Within DFT (r2SCAN), LiTaO3 (R3c) (LiNbO3-type structure, in uniaxial strain normal to (11-20), lateral lattice held) is found to have a d(Li–O) of the most stretched bond at tensile strain ε = 9% of 2.639 Å, a d(Li–O) of the most stretched bond at tensile strain ε = 12% of 2.965 Å, a d(Li–O) of the most stretched bond at tensile strain ε = 15% of 3.241 Å and a d(Li–O) of the most stretched bond at tensile strain ε = 18% of 3.474 Å.